DFT results

We ran DFT (r2SCAN) on SrHg2Ga2 [P4/nmm] (-2% biaxial strain in the (110) plane) and found that its volume is 23.3 Å³/atom.
When ScCoF$_6$ [#148] is calculated with PET-OMat-S (machine-learned potential), the shear modulus (Hill average) is 31.91 GPa, the Young's modulus (Hill average) is 67.46 GPa, the elastic constant C11 is 62.73 GPa, the elastic constant C12 is -18.46 GPa, the elastic constant C13 is 21.24 GPa and the elastic constant C33 is 84.20 GPa.
We ran PET-OMat-S (machine-learned potential) on In2B2As3Sb [Fmm2] (remark: doubtful: it relaxed to a cell whose proportions differ from the given one's by over 8%) and found that its volume is 22.0 Å³/atom.
When copper chromium disulfide (CuCrS$_2$) [#194] is calculated with MACE-MPA-0 (machine-learned potential), the lowest optical phonon at the zone centre (negative if imaginary) is 31.03 cm⁻¹.
When B5SbAs4 [R3m] is calculated with GFN1-xTB (tight binding), the electron effective mass is 0.33 m_e.
We ran DFT-PBEsol on Zn$_2$SnSiO$_6$ [#146] and found that its formation energy is -1.86 eV/atom.
We ran PBEsol+D3(BJ) on Cu$_2$CdSiTe$_4$ [#39] (remark: doubtful: the gap is so narrow that the bands may be inverted) and found that its hole mass (harmonic mean over directions) is 0.135 m_e.
When TiPt$_2$Al [#123] (biaxial ε$_∥$ = -1%, (001) plane) is calculated with EAM (force field) (remark: doubtful: it relaxed to a cell whose proportions differ from the given one's by over 8%), the energy relative to the unstrained cell is 1.523 meV/atom and the mean in-plane stress, positive in tension is -1.549 GPa.
We ran DFT (r2SCAN) on ordered In$_{0.75}$Al$_{0.25}$P [#166] (P = 6 GPa) and found that its volume is 18.4 Å³/atom.
When UIr$_3$B$_2$ [#191] (+1.5% uniaxial strain parallel to [0001]) is calculated with DFT (r2SCAN), the magnetic moment is 0.34 μB/atom.
When BaSrTl$_4$S$_4$ [#10] is calculated with DFT (r2SCAN) (remark: doubtful), the electron effective mass is 0.51 m_e.
When Pd$_3$Zn$_2$In [#123] (ε = -3.6% along [100], all other strain components zero) is calculated with DFT-PBEsol, the density of states within about 0.2 eV of the Fermi level is 0.327 states/eV per atom, the energy relative to the unstrained cell is 10.60 meV/atom and the uniaxial stress, positive in tension is -6.972 GPa.
We ran DFT (r2SCAN) on Cu$_4$In$_2$Al$_2$S$_6$TeSe [#1] (P = 1 GPa) and found that its electron effective mass is 0.18 m_e.
We ran DFT-PBEsol on cubic Mn$_3$Ga [#225] (P = 6 GPa) and found that its lattice constant a is 5.665 Å, its density is 8.568 g/cm³, its mean distance to the nearest neighbour is 2.453 Å, its shortest distance from Ga to its first shell of neighbours is 2.453 Å, its longest distance from Ga to its first shell of neighbours is 2.453 Å and its change in volume is -3.078 %. Experimentally, Mn3Ga (D0_3, Fm-3m) has a = 5.91 Å (cubic, out-of-plane parameter, film on V (001)). Experimentally, Mn3Ga (tetragonal, I4/mmm) at ambient pressure has a density of 7184 kg/m³ (300 K, from X-ray cell).
When C$_2$H$_6$N$_{10}$S$_2$ [#2] (P = 3 GPa) is calculated with DD-PBE0, the computed smallest direct gap is 3.891 eV.
We ran PET-MAD-S 1.6 (machine-learned potential) on BaMgNi5P2 [P4/mmm] (+1% uniaxial strain along [110]) and found that its volume is 15.6 Å³/atom.
We ran hybrid DFT (HSE06) on Na$_2$PbGe$_2$Te$_4$ [#12] and found that its computed band gap is 0.96 eV.
When Hf$_3$O$_5$ [#15] is calculated with hybrid DFT (HSE06) (remark: doubtful), the computed band gap is 0.25 eV.
When Pb$_5$Mg$_2$Se$_2$Te$_5$ [#160] (biaxial ε$_∥$ = +1%, (0001) plane) is calculated with BLYP, the computed band gap is 0.64 eV.
When SiHF3 [P63] (at 8 GPa) is calculated with DFT (LDA), the computed band gap is 7.95 eV.
When MgIr$_2$Sn$_2$ [#164] is calculated with hybrid DFT (HSE06), the elastic constant C33 is 310.5 GPa, the elastic constant C44 is 57.24 GPa, the Poisson's ratio (Hill average) is 0.316, the longitudinal speed of sound in a polycrystal is 4.415 km/s, the transverse speed of sound in a polycrystal is 2.291 km/s and the elastic Debye temperature is 287.9 K.
We ran TPSS on BaTlO$_3$ [#221] and found that its density of states within about 0.2 eV of the Fermi level is 0.388 states/eV per atom.
We ran DFT (r2SCAN) on Cs$_2$AlGaC$_4$O$_{12}$ [#2] and found that its formation energy is -1.95 eV/atom.
We ran PET-OMat-S (machine-learned potential) on Mo$_5$Ru$_3$Ni$_2$ [#8] (P = 2.5 GPa) and found that its volume is 14.1 Å³/atom.